When a free-standing (001) film of 2 cation layers cut from non-polar orthorhombic (Pbcn) ZrO2 (indexed on a 5.0 × 5.6 × 5.2 Å cell, bare) is calculated with r2SCAN+rVV10 (remark: not checked against measurements; the Pbcn crystal isn't quite a minimum; the film left that phase as it relaxed, and what it became depends on the search), the excess stress per face along the cell's 5.03 Å edge (positive if tensile) is 0.60 N/m, the excess stress per face perpendicular to the cell's 5.03 Å edge (positive if tensile) is 2.49 N/m and the magnitude of the shear excess stress per face along the cell's 5.03 Å edge is 4.46 N/m.